Computed values

Q: What does HSE give for rhombohedral CoZrF6(01-12) (space group R-3, no. 148) (terminated by a half layer of F, with 2 F and CoZr beneath, from the bulk band edges)?
A: The ionization potential is 8.6 eV.

Task: estimate the r²SCAN+rVV10 with HSE06 band edges result for In on Cd's site in Mg2CdZnSe4 (space group I-42m) (in the growth that favours it most) (remark: further charges may be stable).
Answer: defect formation enthalpy with the Fermi energy at midgap -0.14 eV